Ni3Cu4 [I4/mmm] | DFT-PBEsol | volume 10.9 Å³/atom